TiSi$_{2}$ [Fddd, orthorhombic], random distribution of Hf on the Ti sublattice, concentration 74% on the titanium sublattice, 24.8 per 100 sites overall / PBEsol / typical nearest-neighbor distance d(Ti–Ti): 3.30 Å / typical nearest-neighbor distance from Ti to Hf: 3.27 Å / typical nearest-neighbor distance from Ti to Si: 2.58 Å / typical nearest-neighbor distance d(Hf–Hf): 3.27 Å / typical nearest-neighbor distance from Hf to Si: 2.64 Å / typical nearest-neighbor distance d(Si–Si): 2.55 Å